crystal	symmetry	case	theory	remark	result
Sn$_2$PtS$_4$Se$_2$	-	two-dimensional structure, -1.6% in-plane biaxial strain	PBE	without LO-TO splitting	highest Γ-point phonon frequency 322 cm⁻¹
monoclinic OsFeNi$_6$	C2/m	under biaxial strain of +1.5% in the (001) plane	PBE	-	calculated band gap E$_g$ 0.0 eV